Formula, Space group, Method, Bulk modulus [GPa]
orthorhombic Fe3Rh3Pt2, "Pmmm, #47", r2SCAN meta-GGA, 228